DFT results

compound & theory & remark & thermodynamic threshold energy at 0 K [eV] \\
\hline
dissociative ionization of gaseous Fe(C$_2$H$_4$)(CO)$_3$ to Fe(CO)$_3$⁺ + C$_2$H$_4$ + 2e⁻ by electron impact & PBE0-D3(BJ)//ωB97X-D3(BJ) & not checked against measurements; a ground state's spin is unsure & 8.23 \\